DFT results

Crystal & System & Theory & Distance from C to Mg (the 5th to 7th nearest Mg among the neighbors of C and of its starting site) [Å] & Stretching force constant between C and Mg (the 5th to 7th nearest Mg among the neighbors of C and of its starting site) [eV/Å²] \\
\hline
B1 MgO & C$_{\mathrm{O}}$ defect, relaxed off-site C, interstitial–vacancy-like configuration, defect charge +4 & HSE06 & 3.60 & 0.6 \\